First-principles data

- gas-phase ligand-exchange reaction RuF5 + SiCl4 → RuClF4 + SiCl3F: PBE0-D3(BJ)//ωB97X-D3(BJ) (remark: not checked against measurements) activation enthalpy at 298 K (from separated reactants, quartet path) -29.9 kJ/mol
- gas-phase conversion of Ta(CH3O)Br4 to Ta(CH3O)2Br3 via protonolysis by CH3OH with release of HBr: r²SCAN-D4//ωB97X-D3(BJ) (remark: the same calculation in ωB97M-V missed its lab check on activation energies) activation enthalpy at 298 K (from separated reactants, singlet path) -20.5 kJ/mol
- gas-phase conversion of SiBr(OH)3 to Si(OH)4 via protonolysis by H2O with release of HBr: CCSD(T)//ωB97X-D3(BJ) (remark: the same calculation in ωB97M-V missed its lab check on activation energies; its basis overbinds saddles with such heavy atoms, so the barrier is probably too low) activation enthalpy at 298 K (from separated reactants, singlet path) 48.3 kJ/mol
- gas-phase conversion of VCl4 to V(OOH)Cl3 via protonolysis by H2O2 with release of HCl: ωB97M-V//ωB97X-D3(BJ) (remark: this method missed its lab check on activation energies) activation enthalpy at 298 K (from separated reactants, doublet path) 19.7 kJ/mol
- gas-phase conversion of Rh(CH2CHCH2)(CO)2 to RhBr(CO)2 via protonolysis by HBr with release of CH3CHCH2: r²SCAN-D4//ωB97X-D3(BJ) (remark: the same calculation in ωB97M-V missed its lab check on activation energies) activation enthalpy at 298 K (from separated reactants, singlet path) 26.2 kJ/mol
- gas-phase conversion of SiHCl2CH3 to SiHCl3 via protonolysis by HCl with release of CH4: PBE0-D3(BJ)//ωB97X-D3(BJ) (remark: the same calculation in ωB97M-V missed its lab check on activation energies) activation enthalpy at 298 K (from separated reactants, singlet path) 165.2 kJ/mol
- gas-phase conversion of SiHFI2 to SiF2I2 via protonolysis by HF with release of H2: PBE0-D3(BJ)//ωB97X-D3(BJ) (remark: the same calculation in ωB97M-V missed its lab check on activation energies) activation enthalpy at 298 K (from separated reactants, singlet path) 124.4 kJ/mol
- the gas-phase ligand exchange SiBr(CH3)3 + Al(CH3)3 → Si(CH3)4 + Al(CH3)2Br: ωB97M-V//ωB97X-D3(BJ) (remark: not checked against measurements) activation enthalpy at 298 K (from separated reactants, singlet path) 88.3 kJ/mol
- formation of [Cu(C2H5)(acac)I] from [Cu(acac)] and CH3CH2I by gas-phase oxidative addition, acac: acetylacetonate: r²SCAN-D4//ωB97X-D3(BJ) (remark: the same calculation in ωB97M-V missed its lab check on activation energies; backside and radical paths weren't searched) activation enthalpy at 298 K (from separated reactants, singlet path) -81.7 kJ/mol
- gas-phase metathesis WOF4 + SiH3N(CH3)2 → WO(N(CH3)2)F3 + SiH3F: r²SCAN-D4//ωB97X-D3(BJ) (ωB97X-V for some structures) (remark: not checked against measurements) activation enthalpy at 298 K (from separated reactants, singlet path) -23.7 kJ/mol
- gas-phase conversion of VOCl3 to VO(OOH)Cl2 via protonolysis by H2O2 with release of HCl: r²SCAN-D4//ωB97X-D3(BJ) (remark: the same calculation in ωB97M-V missed its lab check on activation energies) activation enthalpy at 298 K (from separated reactants, singlet path) 22.4 kJ/mol
- gas-phase ligand-exchange reaction WO(C2H5)F3 + Zn(C2H5)2 → WO(C2H5)2F2 + Zn(C2H5)F: r²SCAN-D4//ωB97X-D3(BJ) (remark: not checked against measurements; the saddle lies below the separated products) activation enthalpy at 298 K (from separated reactants, singlet path) -9.2 kJ/mol
- the gas-phase protolysis MnCp2 + HBr → MnCpBr + CpH: r²SCAN-D4//ωB97X-D3(BJ) (remark: the same calculation in ωB97M-V missed its lab check on activation energies; a ground state's spin is unsure) activation enthalpy at 298 K (from separated reactants, sextet path) -5.3 kJ/mol
- gas-phase oxidative addition Rh(hfac)(CO)2 + HI → RhH(hfac)I(CO)2, hfac: hexafluoroacetylacetonate: PBE0-D3(BJ)//ωB97X-D3(BJ) (remark: the same calculation in ωB97M-V missed its lab check on activation energies) activation enthalpy at 298 K (from separated reactants, singlet path) 30.6 kJ/mol
- the gas-phase silylation SiH3N(CH3)2 + Si2Cl6 → SiH3SiCl3 + SiCl3N(CH3)2: PBE0-D3(BJ)//ωB97X-D3(BJ) (remark: not checked against measurements) activation enthalpy at 298 K (from separated reactants, singlet path) 107.1 kJ/mol
- gas-phase reaction of CuCl with HBr giving the oxidative-addition product CuHBrCl: PBE0-D3(BJ)//ωB97X-D3(BJ) (remark: the same calculation in ωB97M-V missed its lab check on activation energies) activation enthalpy at 298 K (from separated reactants, triplet path) 202.3 kJ/mol
- gas-phase protolysis SiH(N(CH3)2)(NH2)2 + NH3 → Si(N(CH3)2)(NH2)3 + H2: PBE0-D3(BJ)//ωB97X-D3(BJ) (remark: the same calculation in ωB97M-V missed its lab check on activation energies) activation enthalpy at 298 K (from separated reactants, singlet path) 129.7 kJ/mol
- gas-phase reaction SiH2I2 + Si(CH3)3(N(CH3)2) → SiHI2N(CH3)2 + SiH(CH3)3: ωB97M-V//ωB97X-D3(BJ) (remark: not checked against measurements) activation enthalpy at 298 K (from separated reactants, singlet path) 90.5 kJ/mol
- gas-phase conversion of WHF5 to WH2F4 via protonolysis by H2 with release of HF: PBE0-D3(BJ)//ωB97X-D3(BJ) (remark: the same calculation in ωB97M-V missed its lab check on activation energies) activation enthalpy at 298 K (from separated reactants, singlet path) 95.8 kJ/mol
- gas-phase protolysis TaH3Cp2 + HCl → TaH2Cp2Cl + H2: PW6B95-D3(BJ)//ωB97X-D3(BJ) (remark: the same calculation in ωB97M-V missed its lab check on activation energies) activation enthalpy at 298 K (from separated reactants, singlet path) 57.9 kJ/mol
- gas-phase ligand exchange via proton transfer MoF6 + CH3C(O)OH → Mo(CH3C(O)O)F5 + HF: PBE0-D3(BJ)//ωB97X-D3(BJ) (remark: the same calculation in ωB97M-V missed its lab check on activation energies) activation enthalpy at 298 K (from separated reactants, singlet path) 30.3 kJ/mol
- gas-phase ligand-exchange reaction ScBr3 + SiCl4 → ScBr2Cl + SiBrCl3: PW6B95-D3(BJ)//ωB97X-D3(BJ) (remark: not checked against measurements) activation enthalpy at 298 K (from separated reactants, singlet path) 35.4 kJ/mol
- gas-phase silylation Ru(acac)2(CO)2 + SiH2Cl2 → Ru(SiHCl2)(acac)(CO)2 + Hacac, Hacac: acetylacetone (enol), acac: acetylacetonate: ωB97M-V//ωB97X-D3(BJ) (remark: not checked against measurements; part of the path wasn't followed, so the barrier may be higher) activation enthalpy at 298 K (from separated reactants, singlet path) 83.3 kJ/mol
- gas-phase reaction Rh(C2H4)2(acac) + GeH4 → RhH(C2H4)2(GeH3)(acac), acac: acetylacetonate: r²SCAN-D4//ωB97X-D3(BJ) (remark: the same calculation in ωB97M-V missed its lab check on activation energies) activation enthalpy at 298 K (from separated reactants, singlet path) 24.5 kJ/mol